| crystal | symmetry | theory | elastic shear modulus [GPa] | E [GPa] | Poisson's ratio | volumetric mass density [g/cm³] | bulk modulus under hydrostatic loading [GPa] | universal elastic anisotropy (AU) |
|---|---|---|---|---|---|---|---|---|
| C4H8AgNO3S2 | P21/c | r2SCAN+rVV10 | 5.4 | 14.4 | 0.34 | 2.33 | 14.9 | 2.1 |
| Pd3Zn4 | Immm | DFT (r2SCAN) | 48.2 | 131 | 0.36 | 9.90 | 150 | 3.3 |
| Sr3PdIn3Sn2 | P-62m | DFT (r2SCAN) | 29.3 | 72.3 | 0.23 | 6.25 | 45.4 | 0.29 |
| NdFe4P12 | Im-3 | DFT (r2SCAN) | 129 | 308 | 0.19 | 5.20 | 165 | 0.01 |